Calculated properties

- CaAuMnSi₂ (#119): PBEsol magnetic moment per atom 0.6 Bohr magnetons per atom
- SrReF₆ (#148): DD-RSH-CAM magnetic moment per atom 0.4 Bohr magnetons per atom
- VMnSe2 (P-4m2): MS-B86bl magnetic moment per atom 0.0 Bohr magnetons per atom
- WVS₃Se (#156), (0001) in-plane biaxial strain of +0.5%: r2SCAN+D3(BJ) magnetic moment per atom 0.2 Bohr magnetons per atom